Within DFT-HSE06, Br_O in bixbyite Dy₂O₃ is found to have a distance between Br and its nearest neighbor Dy in the +1 charge state of 2.59 angstrom, an off-center displacement of Br (charge state +1) of 0.47 angstrom, a distance between Br and its nearest neighbor Dy in the 0 charge state of 2.59 angstrom, an off-center displacement of Br (charge state 0) of 0.46 angstrom, a distance between Br and its nearest neighbor Dy in the -1 charge state of 2.59 angstrom and an off-center displacement of Br (charge state -1) of 0.45 angstrom.